Computed values

* V₄ZnC₂As (space group P6̄m2, no. 187): r2SCAN+rVV10 mean density of states in a window of roughly ±0.2 eV centred on EF 0.518 states/eV per atom
* epsilon-TaN (space group P6̄2m, no. 189), sheared by +2.4% between the [11̄00] and [112̄0] axes: mBEEF mean density of states in a window of roughly ±0.2 eV centred on EF 0.096 states/eV per atom
* ZnRhH₆ (space group R3̄, no. 148): PBEsol mean density of states in a window of roughly ±0.2 eV centred on EF 0.105 states/eV per atom
* NpSb (space group P4/mmm, no. 123): HSE06 (remark: doubtful: it relaxed to a cell whose proportions differ from the given one's by over 8%) mean density of states in a window of roughly ±0.2 eV centred on EF 0.484 states/eV per atom, DOS spin polarization near EF 44.68 %, G_VRH 30.51 GPa, modulus of elasticity (Hill average) 79.14 GPa, C11 113.1 GPa, C12 46.68 GPa
* LuNiGa₅ (space group P4/mmm, no. 123), (001) biaxial strain, ε∥ = +4.5%, ε⊥ = 0: PBEsol mean density of states in a window of roughly ±0.2 eV centred on EF 0.395 states/eV per atom, strain-induced change in total energy 39.72 meV atom⁻¹, mean in-plane stress σ∥ (positive = tensile) 7.710 GPa
* V2Cr2Al5 (space group Immm), +1% biaxial strain in the (001) plane: rVV10 mean density of states in a window of roughly ±0.2 eV centred on EF 0.828 states/eV per atom, DOS spin polarization near EF -0.08 %, largest on-site spin moment 1.265 μB, strain-induced change in total energy 2.521 meV atom⁻¹, mean in-plane stress σ∥ (positive = tensile) 2.700 GPa
* In2GaPBi2 (space group I-4m2): PBEsol mean density of states in a window of roughly ±0.2 eV centred on EF 0.089 states/eV per atom, G_VRH 19.29 GPa, modulus of elasticity (Hill average) 50.71 GPa, C11 73.24 GPa, C12 27.81 GPa, C13 35.83 GPa
* Mg₄RhPd₂Ag (space group R3̄m, no. 166), -1.5% equibiaxial strain in (112̄0): PBEsol mean density of states in a window of roughly ±0.2 eV centred on EF 0.414 states/eV per atom, strain-induced change in total energy 4.156 meV atom⁻¹, mean in-plane stress σ∥ (positive = tensile) -2.873 GPa